Calculated properties

When the reaction MoO(PhEt)* → MoO* + PhEt* on Mo(110) (PhEt: ethylbenzene) is calculated with harmonic transition-state theory on r²SCAN+rVV10//rev-vdW-DF2 (remark: the same calculation in rev-vdW-DF2 missed its lab check on barriers; an adsorbate's ring lies on the surface, and has nearly left its metal; the saddle has no imaginary mode on a rigid slab), the log10 of the forward rate coefficient in s⁻¹ at 200 °C is 5.1, the log10 of the forward rate coefficient in s⁻¹ at 300 °C is 6.5 and the log10 of the forward rate coefficient in s⁻¹ at 400 °C is 7.4.
We ran harmonic transition-state theory on r²SCAN+rVV10//rev-vdW-DF2 on the dissociation of adsorbed SiH3Cl into adsorbed SiH3 and Cl on Br-covered, Si-terminated tetragonal MoSi2(112) (6.5 Br nm⁻²) (lateral cell area: 1.24 nm²) (remark: the same calculation in rev-vdW-DF2 missed its lab check on clean surfaces' barriers; the surface itself rearranges; the layer has a lower arrangement that the search missed; the barrier may be too high, as the path starts above the reactants' lowest state; the layer rearranges into a higher form than its reference, and a lower one may exist) and found that its log10 of the forward rate coefficient in s⁻¹ at 200 °C is -11.5, its log10 of the forward rate coefficient in s⁻¹ at 300 °C is -7.4 and its log10 of the forward rate coefficient in s⁻¹ at 400 °C is -4.5.
When the reaction cyclo[C(CH3)N(CH3)SiHN(CH3)]* → cyclo[C(CH3)N(CH3)SiN(CH3)]* + H* on Ni/Si-terminated NiSi(010) (axes b < a < c) is calculated with harmonic transition-state theory on optB88-vdW//rev-vdW-DF2 (remark: the same calculation in rev-vdW-DF2 missed its lab check on barriers), the log10 of the forward rate coefficient in s⁻¹ at 200 °C is 4.4, the log10 of the forward rate coefficient in s⁻¹ at 300 °C is 6.0, the log10 of the forward rate coefficient in s⁻¹ at 400 °C is 7.1 and the lg(k_rev/s⁻¹) at 300 °C, site-normalised, unit coverages is 6.7.
When the reaction cyclo[C(CHCH2)CHCHCHCH]* → cyclo[C(CCH2)CHCHCHCH]* + H* on Ru/Si-terminated CsCl-type RuSi(110) precovered with 14.4 Si per nm² (lateral cell area: 0.97 nm²) is calculated with harmonic transition-state theory on rev-vdW-DF2 (remark: this method missed its lab check on clean surfaces' barriers; the surface itself rearranges; the layer rearranges into a higher form than its reference, and a lower one may exist; the barrier may be too high, as the path starts above the reactants' lowest state), the log10 of the forward rate coefficient in s⁻¹ at 200 °C is -2.5, the log10 of the forward rate coefficient in s⁻¹ at 300 °C is 0.3 and the log10 of the forward rate coefficient in s⁻¹ at 400 °C is 2.3.
When the reaction Pt(CH3)3(Cp)* → Pt(CH3)3* + (Cp)* on Si-terminated PtSi(011) (axes b < a < c) precovered with 17.7 Pt per nm² (lateral cell area: 1.58 nm²) is calculated with harmonic transition-state theory on r²SCAN+rVV10//rev-vdW-DF2 (remark: the same calculation in rev-vdW-DF2 missed its lab check on clean surfaces' barriers; an adsorbed state may be short-lived; the barrier may be far too high, as the path may not begin at the reactant's lowest pose; the surface itself rearranges; may be too fast, as any rise to the separated fragments isn't counted), the log10 of the forward rate coefficient in s⁻¹ at 200 °C is 7.5, the log10 of the forward rate coefficient in s⁻¹ at 300 °C is 8.3 and the log10 of the forward rate coefficient in s⁻¹ at 400 °C is 8.8.
When Hf(NH3)F(ad) → Hf(NH2)(HF)(ad) on HfN(100) (Hf/N-terminated) is calculated with harmonic transition-state theory on r²SCAN+rVV10//rev-vdW-DF2 (remark: the same calculation in rev-vdW-DF2 missed its lab check on barriers; probably too high; no saddle, and the path may rise further; a reactant or product has no intact minimum), the log10 of the forward rate coefficient in s⁻¹ at 200 °C is -9.6, the log10 of the forward rate coefficient in s⁻¹ at 300 °C is -5.3 and the log10 of the forward rate coefficient in s⁻¹ at 400 °C is -2.2.
We ran harmonic transition-state theory on r²SCAN+rVV10//rev-vdW-DF2 on the formation of 2 NH2* from N2H4* on Rh(211) at a precoverage of 9.4 NH nm⁻² (lateral cell area: 1.07 nm²) (remark: the same calculation in rev-vdW-DF2 missed its lab check on clean surfaces' barriers; the barrier may be too high, as the path starts above the reactants' lowest state; the layer rearranges into a higher form than its reference, and a lower one may exist; the slab's lower magnetic state isn't used) and found that its log10 of the forward rate coefficient in s⁻¹ at 200 °C is 3.1, its log10 of the forward rate coefficient in s⁻¹ at 300 °C is 4.8, its log10 of the forward rate coefficient in s⁻¹ at 400 °C is 5.9 and its lg(k_rev/s⁻¹) at 300 °C, site-normalised, unit coverages is -9.2.
We ran harmonic transition-state theory on optB88-vdW//rev-vdW-DF2 on AlClI3* dissociating to AlI3* + Cl* on Al/Cu-terminated θ-CuAl2(101) (remark: the same calculation in rev-vdW-DF2 missed its lab check on barriers; the path may rise further; only an estimate, as no saddle converged; further bonds break past the saddle) and found that its log10 of the forward rate coefficient in s⁻¹ at 200 °C is 9.6, its log10 of the forward rate coefficient in s⁻¹ at 300 °C is 10.1, its log10 of the forward rate coefficient in s⁻¹ at 400 °C is 10.5 and its lg(k_rev/s⁻¹) at 300 °C, site-normalised, unit coverages is 4.7.
When the reaction IrO(Cp)* → Ir(Cp)* + O* on Ir(211) is calculated with harmonic transition-state theory on RPBE//rev-vdW-DF2 (remark: an adsorbate's ring lies on the surface, and has nearly left its metal), the log10 of the forward rate coefficient in s⁻¹ at 200 °C is 8.6, the log10 of the forward rate coefficient in s⁻¹ at 300 °C is 9.3 and the log10 of the forward rate coefficient in s⁻¹ at 400 °C is 9.8.
When the reaction Ru(cymene)(tmm)* → Ru(cymene)* + tmm* on Ru(0001) precovered with 10.1 H per nm² (1.59 nm² cell, cymene: p-cymene, tmm: trimethylenemethane) is calculated with harmonic transition-state theory on r²SCAN+rVV10//rev-vdW-DF2 (remark: the same calculation in rev-vdW-DF2 missed its lab check on clean surfaces' barriers; the search may have missed a lower arrangement of the layer; the path may rise further; only an estimate, as no saddle converged; may be too fast, as any rise to the separated fragments isn't counted), the log10 of the forward rate coefficient in s⁻¹ at 200 °C is 9.6, the log10 of the forward rate coefficient in s⁻¹ at 300 °C is 10.2 and the log10 of the forward rate coefficient in s⁻¹ at 400 °C is 10.6.
We ran harmonic transition-state theory on optB88-vdW//rev-vdW-DF2 on dissociation of adsorbed HBr into adsorbed Br and H on Si-terminated HfSi(210), lattice axes ordered b < c < a (remark: the same calculation in rev-vdW-DF2 missed its lab check on barriers; the saddle is mainly another motion than the bond's breaking) and found that its log10 of the forward rate coefficient in s⁻¹ at 200 °C is 12.8, its log10 of the forward rate coefficient in s⁻¹ at 300 °C is 12.9, its log10 of the forward rate coefficient in s⁻¹ at 400 °C is 12.9, its lg(k_rev/s⁻¹) at 300 °C, site-normalised, unit coverages is 0.0 and its base-10 logarithm of the reactive sticking coefficient at 300 °C is 0.0.
When the scission of Me-amd* into CH3NC(CH3)NCH2* and H* on RuAl(110) (Al/Ru-terminated) (Me-amd: N,N'-dimethylacetamidinate) is calculated with harmonic transition-state theory on rev-vdW-DF2 (remark: this method missed its lab check on barriers), the log10 of the forward rate coefficient in s⁻¹ at 200 °C is 8.5, the log10 of the forward rate coefficient in s⁻¹ at 300 °C is 9.2, the log10 of the forward rate coefficient in s⁻¹ at 400 °C is 9.7 and the lg(k_rev/s⁻¹) at 300 °C, site-normalised, unit coverages is 4.0.
We ran harmonic transition-state theory on r²SCAN+rVV10//rev-vdW-DF2 on the reaction H2* → 2 H* on Si-terminated IrSi(011) (axes b < a < c) precovered with 8.9 Cl per nm² (lateral cell area: 1.57 nm²) (remark: the same calculation in rev-vdW-DF2 missed its lab check on clean surfaces' barriers) and found that its log10 of the forward rate coefficient in s⁻¹ at 200 °C is 13.0, its log10 of the forward rate coefficient in s⁻¹ at 300 °C is 13.1, its log10 of the forward rate coefficient in s⁻¹ at 400 °C is 13.1, its lg(k_rev/s⁻¹) at 300 °C, site-normalised, unit coverages is 1.4 and its log10 of the reactive sticking probability at 300 °C, assuming no blocking by the layer is -0.3.
When Al(C2H5)3* → Al(C2H5)2* + C2H5* on the (111) face of Al3Sc, Al/Sc-terminated, with 2.5 acac nm⁻² preadsorbed (2.03 nm² cell, acac: acetylacetonate) is calculated with harmonic transition-state theory on optB88-vdW//rev-vdW-DF2 (remark: the same calculation in rev-vdW-DF2 missed its lab check on clean surfaces' barriers; the layer rearranges into a higher form than its reference, and a lower one may exist; may be too fast, as any rise to the separated fragments isn't counted), the log10 of the forward rate coefficient in s⁻¹ at 200 °C is 6.0, the log10 of the forward rate coefficient in s⁻¹ at 300 °C is 7.2 and the log10 of the forward rate coefficient in s⁻¹ at 400 °C is 8.0.
When the bond-breaking step that turns adsorbed SiH2I into adsorbed SiH2 plus iodine adatom on Si/Ti-terminated Ti5Si3(0001) is calculated with harmonic transition-state theory on optB88-vdW//rev-vdW-DF2 (remark: the same calculation in rev-vdW-DF2 missed its lab check on barriers; the program warned about an electronic state; a lower path, on which other bonds change too, may exist; a much lower path may exist; no saddle was found on the path), the log10 of the forward rate coefficient in s⁻¹ at 200 °C is 1.6, the log10 of the forward rate coefficient in s⁻¹ at 300 °C is 3.8, the log10 of the forward rate coefficient in s⁻¹ at 400 °C is 5.3 and the lg(k_rev/s⁻¹) at 300 °C, site-normalised, unit coverages is -5.2.
We ran harmonic transition-state theory on rev-vdW-DF2 on *CH3N(CH3)CH2C(CH3)O → *CH3CCH2N(CH3)CH3 + *O on Ni2Al3(10-11) (Al-terminated) (remark: this method missed its lab check on barriers; the barrier may be far too high, as the path may not begin at the reactant's lowest pose) and found that its log10 of the forward rate coefficient in s⁻¹ at 200 °C is 3.7, its log10 of the forward rate coefficient in s⁻¹ at 300 °C is 5.4, its log10 of the forward rate coefficient in s⁻¹ at 400 °C is 6.6, its lg(k_rev/s⁻¹) at 300 °C, site-normalised, unit coverages is -7.4 and its base-10 logarithm of the reactive sticking coefficient at 300 °C is 0.0.